First-principles data

Compound  Symmetry  System  Theory  Shear modulus [GPa]  Young's modulus [GPa]
Ca₃La₂Ag₃NbF₁₈  Pm  -  DFT (r2SCAN)  29  78
Mn3Al2B2  Cmmm  no spin  DFT (r2SCAN)  144  356
VSCl  Pmmn  -  r2SCAN+D4  25  59
C₆H₈N₄S  P2₁/c  -  r2SCAN+rVV10  5  14
Cu3Pd13S7  R3m  -  DFT (r2SCAN)  42  115
LiFeSi₄O₁₀  P2/c  -  r2SCAN+U  36  85
AlVMoO₇  Pnma  -  DFT (r2SCAN)  41  106
Sr₂PdGe  Amm2  -  r2SCAN+rVV10  16  42
RbLiZn₂O₃  P4₂/mnm  -  DFT (r2SCAN)  38  98
O1-NiO2  P-3m1  -  r2SCAN+U+rVV10  54  134
Ho₂GaSb₄  P4̄m2  -  r2SCAN+rVV10  31  78
CeHf₇O₁₆  P1̄  -  DFT (r2SCAN)  85  224